DFT results

With harmonic transition-state theory on rev-vdW-DF2, we obtain for Mo(NH3)Cl2(ad) → Mo(NH3)Cl(ad) + Cl(ad) on β-Mo2N(001) (Mo/N-terminated) (remark: this method missed its lab check on barriers) a log10 k_f(200 °C) in s⁻¹ of 8.4, a log10 k_f(300 °C) in s⁻¹ of 9.2, a log10 k_f(400 °C) in s⁻¹ of 9.8 and a 300 °C reverse rate constant per site at unit coverages, log10(k/s⁻¹) of 11.4.
Calculations on the reaction Hf(NH2)Cl4* + H* → Hf(NH2)Cl3* + HCl* on the Hf/N-terminated HfN(100) surface with harmonic transition-state theory on rev-vdW-DF2 (remark: this method missed its lab check on barriers; the program warned about an electronic state; close to its periodic image, so may depend on the cell's size; freeing the products takes more than this barrier; only an estimate, as no saddle converged; a reactant or product has no intact minimum) yield a log10 of the forward rate coefficient in s⁻¹ per surface site at 200 °C, for unit coverages of the reactants of -8.5, a log10 of the forward rate coefficient in s⁻¹ per surface site at 300 °C, for unit coverages of the reactants of -4.7 and a log10 of the forward rate coefficient in s⁻¹ per surface site at 400 °C, for unit coverages of the reactants of -2.1.